Computed values

We ran r2SCAN+rVV10 on TaNi6Ga [P4/mmm, tetragonal] and found that its density of electronic states g(E) within roughly 0.2 eV on either side of the Fermi level is 0.238 states/eV per atom.